| formula | symmetry | case | theory | remark | result |
|---|---|---|---|---|---|
| As2F12Zn | P-1 | - | optB88-vdW | doubtful | hole mass (harmonic mean over directions) 5.896 m_e |
| CsRbOsO4 | C2 | - | SevenNet-l3i5 (machine-learned potential) | - | highest zone-centre vibration of the computed cell 813.3 cm⁻¹; energy relative to the I-4 order with 100% unlike pairs 1.067 meV/atom |
| Mg4PdPt2 | R-3m | - | HISS | - | calculated band gap 0.00 eV |
| SrZrO3 (strontium zirconate) | Pnma | +2.4% uniaxial strain parallel to [100] | CAM-B3LYP | - | calculated smallest direct gap 8.534 eV; energy relative to the unstrained cell 5.527 meV/atom; uniaxial stress, positive in tension 5.335 GPa |
| Ge2Ni3Pd | P3m1 | - | optPBE-vdW | doubtful: it includes the strain energy of another functional's geometry | formation energy -0.22 eV/atom |
| PdWZr6 | I4/mmm | - | r2SCAN | - | volume 20.8 Å³/atom |
| YSiGe | P-6m2 | P-6m2 order with 33% unlike pairs | HSE06 | doubtful: it includes the strain energy of another functional's geometry | formation energy -0.49 eV/atom |
| CuIrTi2Zr2 | P4/mmm | - | r²SCAN+SOC | - | density of states within about 0.2 eV of the Fermi level 0.509 states/eV per atom |
| Mg6GeO8 | Fm-3m | - | PBEsol | doubtful | hole mass (harmonic mean over directions) 1.121 m_e |
| N3PSi2 | P2_1 | - | PBEsol | - | onset of strong absorption (10 per μm) 2.634 eV; reflectance at 589 nm 27.98 %; refractive index at 589 nm 3.246; extinction coefficient at 589 nm 0.004; refractive index at 193 nm 2.384; extinction coefficient at 193 nm 1.982 |
| B4CrNb4Os | P4/m | - | r2SCAN | - | density of states within about 0.2 eV of the Fermi level 0.446 states/eV per atom; shear modulus (Hill average) 182.9 GPa; Young's modulus (Hill average) 452.6 GPa; elastic constant C11 530.6 GPa; elastic constant C12 135.0 GPa; elastic constant C13 210.8 GPa |
| Fe2O9RuSr3 | P-3m1 | (11-20)-plane biaxial strain: +0.5% | HSE06 | - | calculated band gap 0.00 eV |
| FeInO8Ta2 | Cm | - | r2SCAN | - | volume 13.6 Å³/atom |
| C6Si5Sn | P-4m2 | - | SCAN | doubtful: it includes the strain energy of another functional's geometry | formation energy -0.08 eV/atom |
| Li3Ge | Fm-3m | - | r2SCAN | - | density 2.601 g/cm³; mean distance to the nearest neighbour 2.686 Å; lattice constant a 6.203 Å; mean distance from the Li site to its 8 nearest neighbours 2.686 Å |
| Pb2S3 | P2_1/c | at a pressure of 2 GPa | r2SCAN | - | density 6.539 g/cm³; mean distance to the nearest neighbour 2.510 Å; shortest distance from S to its first shell of neighbours 2.076 Å; longest distance from S to its first shell of neighbours 3.423 Å; change in volume -0.039 % |
| MnPd | P4/mmm | - | WC | - | net magnetic moment 0.00 μB/atom |
| hexagonal cerium(III) oxide | - | biaxially strained by -4.5% in the (11-20) plane, cell otherwise fixed | SevenNet-l3i5 (machine-learned potential) | - | energy relative to the unstrained cell 54.54 meV/atom; mean in-plane stress, positive in tension -13.85 GPa |
| MgTiAg4 | Cmmm | -0.75% uniaxial strain along [100] | HSE12 | - | volume 17.2 Å³/atom |
| C10H4N2S2 | P-1 | at 2 GPa | r²SCAN+D3(BJ) | - | mean electron effective mass 1.74 m_e |
| AgCuO4Sc2 | P-6m2 | - | LDA | - | mean electron effective mass 0.79 m_e |
| Ba2InLi6 | P-3m1 | +3% strain along the [0001] axis, no transverse cell relaxation | r2SCAN | - | longest distance from Li to its first shell of neighbours 3.986 Å |
| Cd4SSe3 | Pmm2 | - | PBEsol | - | volume 27.2 Å³/atom |
| Ag5MgP | P4/mmm | - | PBEsol | - | formation energy -0.02 eV/atom |